{"compound": "CdBe3Te4", "space_group": "Pmm2", "method": "evGW0@r²SCAN", "calculated energy gap [eV]": 2.80}
{"compound": "Al4InP4Sb", "space_group": "R3m, #160", "system": "-3% uniaxial strain parallel to [11-20]", "method": "DFT-PBEsol", "calculated energy gap [eV]": 0.00}
{"compound": "InAgMg2Se4", "space_group": "I-42m, #121", "system": "3 GPa", "method": "DFT-HSE06", "calculated energy gap [eV]": 2.35}
{"compound": "Cd2ZnMgSTe3", "space_group": "Pm, #6", "method": "evGW@r²SCAN", "calculated energy gap [eV]": 1.77}
{"compound": "CuTa5", "space_group": "Cmmm, #65", "method": "HISS", "calculated energy gap [eV]": 0.00}
{"compound": "PdCuV6", "space_group": "Pm-3, #200", "method": "BEEF-vdW", "calculated energy gap [eV]": 0.00}
{"compound": "2H-SnS2", "space_group": "P-3m1", "expt.": "band gap 2.22 eV (hexagonal, 300 K)", "method": "HSE06+D3(BJ)", "calculated energy gap [eV]": 2.32}
{"compound": "Au2SbCuIn2", "space_group": "P-4m2", "method": "PBEsol+SOC", "calculated energy gap [eV]": 0.00}
{"compound": "AlB2P2As", "space_group": "I-4m2, #119", "system": "(001)-plane biaxial strain: +2%", "method": "GW (G0W0@r²SCAN)", "calculated energy gap [eV]": 1.48}
{"compound": "Mg2Hg2Se3Te", "space_group": "P-4m2, #115", "system": "(100)-plane biaxial strain: +1.6%", "method": "DFT-HSE06", "calculated energy gap [eV]": 0.84}
{"compound": "Ti3Zr3Te4", "space_group": "Amm2, #38", "system": "+2% strain along the [100] axis, no transverse cell relaxation", "method": "HSE06+D3(BJ)", "calculated energy gap [eV]": 0.00}
{"compound": "NbTa2Si3C6", "space_group": "P3m1, #156", "method": "DFT-PBEsol", "calculated energy gap [eV]": 0.00}